{"formula": "LuBiO3", "sg": "R3c", "xc": "r2SCANh", "net moment [μB/atom]": 0.0}
{"formula": "NaSr₄GaAs₂Te₃", "sg": "C2/c", "xc": "hybrid DFT (HSE06)", "calculated band gap [eV]": 1.9}
{"formula": "LiCuAl₂S₄", "sg": "I4̄", "xc": "r2SCANh", "energy of formation [eV/atom]": -1.3}
{"formula": "CrNb₄V₂SiO₂₀", "sg": "P2", "xc": "DFT (r2SCAN)", "shear modulus [GPa]": 49, "Young's modulus [GPa]": 110}
{"formula": "Nb2ReRuAu2", "sg": "P4mm", "xc": "DFT (r2SCAN)", "density [g/cm³]": 14.41, "energy above competing phases [meV/atom]": 194, "cohesive energy [eV/atom]": 5.63, "states at Fermi level [per eV per atom]": 0.71}
{"formula": "NH₄Tl₃Ge₄Cl₁₂", "sg": "P1", "xc": "r2SCAN+rVV10", "bulk modulus [GPa]": 15}
{"formula": "Cs₃InO₃(101̄)", "sg": "P1̄", "xc": "DFT (r2SCAN)", "remark": "on (10−1), next to Cs and O", "energy of H2's fragments side by side in r2SCAN [eV]": -0.49}
{"formula": "FrGeCl₃", "sg": "Pm3̄m", "xc": "r2SCAN+rVV10", "density [g/cm³]": 4.58, "energy above competing phases [meV/atom]": 27}
{"formula": "LiMg₁₀O₉(OH)F₂", "sg": "R3̄m", "xc": "r2SCAN+rVV10", "holes' least distance to the next band, among the states near their edge [eV]": 0.00, "hole mass in the lightest direction [mₑ]": 3.19, "distance from the holes' edge to the other spin's [eV]": 0.00, "holes' distance to the next band at their edge [eV]": 0.00}
{"formula": "Ca₃Zr₂Bi₃", "sg": "P6₃/mcm", "xc": "r2SCAN+rVV10", "volume [Å³/atom]": 28}
{"formula": "BaThS₃", "sg": "Pnma", "xc": "DFT (r2SCAN)", "density [g/cm³]": 5.75, "energy above competing phases [meV/atom]": 46, "cohesive energy [eV/atom]": 5.73}
{"formula": "CuP15", "sg": "P-1", "xc": "DFT (r2SCAN)", "energy of formation [eV/atom]": -0.1}
{"formula": "Na₆(BO₄)(BO₃)", "sg": "P1̄", "case": "(001) facet", "xc": "DFT (r2SCAN)", "surface energy [J/m2]": 0.5}
{"formula": "RbSbS3", "sg": "P21", "xc": "DFT (r2SCAN)", "shear modulus [GPa]": 9, "Young's modulus [GPa]": 22}
{"formula": "Ba2HfSnO6", "sg": "P4/mmm", "xc": "DFT (r2SCAN)", "energy of formation [eV/atom]": -3.1}
{"formula": "HfTa2ON4", "sg": "Cmcm", "xc": "hybrid DFT (HSE06)", "energy of formation [eV/atom]": -1.7}